First-principles data

CoSi thermal ALD (CpCo(CO)2 → Si2H6) on Co/Si-terminated CoSi(100), doses: 10 Pa for 2 s then 100 Pa for 10 s, with 5 s purges / a mean-field microkinetic model on rev-vdW-DF2 (worse than guessing on published processes) (remark: this model missed its lab check; growth from the precursor alone may be false; the model has no sink for the precursor's carbon, so any that stays limits growth; no growth of CoSi, with solid SiC favoured; that may be false, as this functional puts deposition too far uphill) / net Co gain per ALD cycle at a substrate temperature of 200 °C 0.00 atoms/nm² / net Si gain per ALD cycle at a substrate temperature of 200 °C 0.00 atoms/nm²
CoSi2-on-CoSi2(111) thermal ALD (Si-terminated starting surface, Co(CO)3(NO) pulse, then SiHCl3 pulse, then H2 pulse), doses: 10 Pa for 2 s then 100 Pa for 10 s then 100 Pa for 10 s, with 5 s purges / a mean-field microkinetic model on RPBE//rev-vdW-DF2 (worse than guessing on published processes) (remark: this model missed its lab check; the model has no sink for the precursor's carbon, so any that stays limits growth; some by-products' volatility is assumed; no growth of CoSi2; that may be false, as this functional puts deposition too far uphill) / net Co gain per ALD cycle at a substrate temperature of 100 °C 0.00 atoms/nm² / net Si gain per ALD cycle at a substrate temperature of 100 °C 0.00 atoms/nm² / net Co gain per ALD cycle at a substrate temperature of 200 °C 0.00 atoms/nm² / net Si gain per ALD cycle at a substrate temperature of 200 °C 0.00 atoms/nm² / net Co gain per ALD cycle at a substrate temperature of 300 °C 0.00 atoms/nm² / net Si gain per ALD cycle at a substrate temperature of 300 °C 0.00 atoms/nm²